Calculated properties

r2SCAN run on beta-Ga2O3 (C2/m), S on O's site next to a vacancy of Ga (remark: S_O–v_Ga can rearrange into a lower defect) finished: metastable E(2+/+) - E_VBM = 1.61 eV, metastable E(+/0) - E_VBM = 0.63 eV, metastable E(-/2-) - E_VBM = 2.11 eV, metastable E(2-/3-) - E_VBM = 2.20 eV
HSE06 run on cubic Y2O3 (Ia-3), Hf on Y's site next to a vacancy of Y (remark: the host may rearrange around Hf_Y–v_Y(+1)) finished: metastable E(+/0) - E_VBM = 1.86 eV, metastable E_CBM - E(+/0) = 3.80 eV
HSE06 run on β-Si3N4 (P63/m), C on N's site next to Si on N's site finished: metastable E(+/0) - E_VBM = 0.83 eV, metastable E_CBM - E(+/0) = 4.95 eV, metastable E(0/-) - E_VBM = 5.49 eV, metastable E_CBM - E(0/-) = 0.28 eV, metastable E(-/2-) - E_VBM = 3.62 eV, metastable E_CBM - E(-/2-) = 2.15 eV
HSE06 run on ordered Hf0.5Zr0.5O2 (Pc, No. 7), pair made of gallium incorporated on the hafnium sublattice and lanthanum incorporated on the hafnium sublattice, atomically ordered alloy finished: metastable E(-/2-) - E_VBM = 1.25 eV, metastable E_CBM - E(-/2-) = 4.33 eV
HSE06 run on zinc-blende GaAs (F-43m), In on Ga's site next to interstitial H finished: metastable E(+/0) - E_VBM = 1.28 eV, metastable E_CBM - E(+/0) = 0.06 eV, metastable E(0/-) - E_VBM = 0.48 eV, metastable E_CBM - E(0/-) = 0.87 eV
HSE06 run on monoclinic zirconium dioxide (P2_1/c, No. 14), pair made of carbon incorporated on the oxygen sublattice and niobium incorporated on the zirconium sublattice finished: metastable E(+/0) - E_VBM = 2.93 eV, metastable E_CBM - E(+/0) = 2.27 eV, metastable E(0/-) - E_VBM = 2.44 eV, metastable E_CBM - E(0/-) = 2.77 eV
r2SCAN run on monoclinic HfO2 (P21/c), Mg on Hf's site next to Si on Hf's site (remark: the host may rearrange around Mg_Hf–Si_Hf(0)) finished: metastable E(0/-) - E_VBM = 0.94 eV
r2SCAN run on alpha-aluminum oxide, pair made of carbon incorporated on the aluminum sublattice and fluorine incorporated on the oxygen sublattice (remark: C_Al–F_O can rearrange into a lower defect) finished: metastable E(0/-) - E_VBM = 4.65 eV, metastable E(-/2-) - E_VBM = 4.48 eV